Compound & Space group & Case & Functional & Remark & Result \\
\hline
Pt3 Se7 Te1 Zr1 & P3m1, no. 156 & P at the Se position (site 7 of 7), on 1 of 21 sublattice sites & PET-MAD-S 1.6 (machine-learned potential) & doubtful: it includes the strain energy of another functional's geometry & substitutional energy 0.48 eV \\
NbWCo4 & P-3m1 & neutral O interstitial, 36-atom cell, from the pure elements & DFT (PBEsol) & - & formation energy -1.13 eV \\